Calculated properties

Compound	Case	Functional	Remark	Reactive chemisorption energy, gas-phase reference (negative = exothermic) [eV]
atomic N adsorbed on GaN(10-10), with one F on each top Ga and one H on each top N	coverage 1.01 per nm², reacted: NH (with H from the surface, on Ga and N)	r²SCAN+rVV10	not checked against measurements; other products may be lower	-1.91